[a calculation of effective masses (r2SCAN on HSE06's structure, without spin-orbit coupling)] KYO₂ in P6₃/mmc: distance from the holes' edge to the other spin's = 0.00 eV
[DFT-r2SCAN] TiCoAl₅ in P4/mmm: net moment = 0.0 μB/atom
[DFT-r2SCAN] ErRu2P2 in I4/mmm: volume = 15 Å³/atom
[DFT-r2SCAN] NbSb₂ in C2/m: density = 8.13 g/cm³, energy above competing phases = -99 meV/atom, cohesive energy = 4.16 eV/atom, states at Fermi level = 0.12 per eV per atom; vs experimental value: density = 8.22 g/cm³ (monoclinic)
[r2SCAN+D4] YSeBr in Pmmn: static permittivity = 10
[DFT-HSE06] ThTeSeI₂ in C2/m: theoretical least direct gap = 2.07 eV
[DFT-r2SCAN] Na₅Si(PO₄)₃ in R32: density = 3.01 g/cm³, energy above competing phases = 20 meV/atom, cohesive energy = 5.07 eV/atom
[r2SCAN, of the electrons alone, at long wavelengths] CsV₃O₆(SeO₃)₂ in P6₃: refractive index = 2.052, birefringence = 0.293